Task: estimate the PBEsol ΔSCF on r2SCAN+rVV10 geometries result for a C atom (bonded to O and W, and to 3 Ru of the surface; one of 2 alike) of intact adsorbed W(CO)6 on bare Ru(0001) slab (adsorption density 0.99 nm⁻²) (remark: its lab check passed, but had no case like this; at best metastable, as a reacted form is lower).
Answer: C 1s XPS peak position on a Fermi-referenced binding-energy scale calibrated with one measured line 285.28 eV

Q: What does scalar-relativistic Hartree-Fock give for a two-atom system of uncharged Mg and Ir in free space (b = 0 trajectory on the lowest electronic state found, as a function of relative translational energy) (remark: not checked against measurements; lacks spin-orbit coupling, which matters here)?
A: The distance of closest approach at 1 eV is 2.071 Å, the distance of closest approach at 3 eV is 1.885 Å, the distance of closest approach at 10 eV is 1.591 Å, the distance of closest approach at 30 eV is 1.304 Å and the distance of closest approach at 100 eV is 1.021 Å.

Q: What does B2GP-PLYP-D3(BJ)//ωB97X-D3(BJ) give for the gas-phase dissociative electron attachment e⁻ + Fe(CO)4(CNMe) → Fe(CO)4 + CNMe⁻ (as loosely held pieces) (CNMe: methyl isocyanide) (remark: not checked against measurements; the double hybrid and the other functionals disagree; a ground state's spin is unsure; spin-contaminated)?
A: The thermodynamic threshold (T = 0 K) is 3.76 eV.

Task: estimate the PBEsol result for perovskite BaTiO3 (stress-free, space group R3m, pseudocubic axes a ≤ b ≤ c, single domain at 0 K and fixed strain) (remark: the same calculation in r2SCAN+rVV10 missed its lab check; the cell is polar, so this may be a frozen ferroelectric's response).
Answer: static κ along the a axis 56.2, static dielectric constant along b 56.2 and static ε_r along c 55.3

Task: estimate the r2SCAN result for the C3≡Si• center with its central Si replaced by B near the polar-face 4H-SiC/SiO2 interface (in the 4H-SiC, 0.8 Å away from interface 1 with SiO2, Si face (0001)) (remark: one site in one model; not checked against measurements).
Answer: passivation reaction energy (negative if exothermic) exchanging atoms with α-rhombohedral B and Si (Fermi level at mid-gap of 4H-SiC) -0.51 eV

Task: estimate the DD-r2SCAN result for the vacancy-Ge pair (VN–GeSi) in beta-silicon nitride (3-coordinate N site, mean N–Si bond length 1.74 Å, spin-only moments 0 μB (charge -1) and 1 μB (charge -2), charge -1 in a higher-lying local minimum) (remark: such values missed their lab check).
Answer: PL FWHM (0 K, hole capture, initial charge -2) 0.59 eV

Task: estimate the r2SCAN result for an O atom (bonded to 2 In, 1 Ga and 1 Zn; 3.03 Å from the defect) at an O vacancy (charge 0; the missing O was bonded to 2 Ga and 1 Zn; nearest metals Ga at 2.1 Å, Ga at 2.4 Å, Zn at 2.6 Å, In at 3.6 Å and In at 3.6 Å) in a-InGaZnO4 (low density, 4.75 g/cc) (remark: such values missed their lab check; a learned potential made the glass).
Answer: ¹⁷O quadrupole coupling C_Q (eQV_zz/h) 3.29 MHz and EFG asymmetry parameter η 0.20

Q: What does HSE06+rVV10 on r2SCAN+rVV10 geometries give for single Sr adatom on free-standing pristine graphene (remark: not checked against measurements; assumes that the spin changes freely)?
A: The ΔE‡ for passage through the sheet, relative to the landing site is 13.82 eV.